Calculated properties

1. single Mg adatom at a close-packed step on the Cu(100) surface: transition-state theory on PBEsol with r2SCAN+rVV10's prefactor (remark: the same calculation in r2SCAN+rVV10 missed its lab check on barriers) rate per path of hopping on the terrace (25 °C) 3.4e+07 s⁻¹, rate per path of hopping on the terrace (100 °C) 3.6e+08 s⁻¹, rate per path of hopping on the terrace (250 °C) 5.2e+09 s⁻¹, rate per path of hopping on the terrace (400 °C) 2.3e+10 s⁻¹
2. single In adatom at a close-packed step on the Ta(110) surface: transition-state theory on r2SCAN+rVV10 with PBEsol's prefactor (remark: this method missed its lab check on barriers; the program warned about an electronic state; the slab's magnetism may be an artefact) rate per path of hopping on the terrace (25 °C) 8.5e+09 s⁻¹, rate per path of hopping on the terrace (100 °C) 2.4e+10 s⁻¹
3. single Al adatom at a close-packed step on the Ni(100) surface: transition-state theory on RPBE (remark: the same calculation in r2SCAN+rVV10 missed its lab check on barriers) rate per path of hopping on the terrace (25 °C) 230 s⁻¹, rate per path of hopping on the terrace (100 °C) 29000 s⁻¹, rate per path of hopping on the terrace (250 °C) 7.3e+06 s⁻¹, rate per path of hopping on the terrace (400 °C) 1.6e+08 s⁻¹
4. single silver adatom at an A-type step, with its square microfacet, on Pt(111): transition-state theory on PBEsol (remark: the same calculation in r2SCAN+rVV10 missed its lab check on barriers; only a scale, as the barrier is under 3 kT) rate per path of hopping on the terrace (250 °C) 8.5e+10 s⁻¹, rate per path of hopping on the terrace (400 °C) 1.6e+11 s⁻¹
5. a single Mn adatom at a B step (with a triangular microfacet) of Hf(0001): transition-state theory on PBEsol (remark: the same calculation in r2SCAN+rVV10 missed its lab check on barriers; functionals disagree on its spin; only a scale, as the barrier is under 3 kT) rate per path of hopping on the terrace (25 °C) 1.6e+11 s⁻¹, rate per path of hopping on the terrace (100 °C) 2.6e+11 s⁻¹, rate per path of hopping on the terrace (250 °C) 4.4e+11 s⁻¹, rate per path of hopping on the terrace (400 °C) 6e+11 s⁻¹
6. single cobalt adatom at an A-type step, with its square microfacet, on Ag(111): transition-state theory on PBEsol with r2SCAN+rVV10's prefactor (remark: the same calculation in r2SCAN+rVV10 missed its lab check on barriers; only a scale, as the barrier is under 3 kT) rate per path of hopping on the terrace (25 °C) 1e+11 s⁻¹, rate per path of hopping on the terrace (100 °C) 1.9e+11 s⁻¹, rate per path of hopping on the terrace (250 °C) 3.8e+11 s⁻¹, rate per path of hopping on the terrace (400 °C) 5.6e+11 s⁻¹
7. individual Sn adatom at the Pd(111) B-step with triangular microfacets: transition-state theory on PBEsol (remark: the same calculation in r2SCAN+rVV10 missed its lab check on barriers; the program warned about an electronic state; only a scale, as the barrier is under 3 kT) rate per path of hopping on the terrace (250 °C) 9.4e+10 s⁻¹, rate per path of hopping on the terrace (400 °C) 1.8e+11 s⁻¹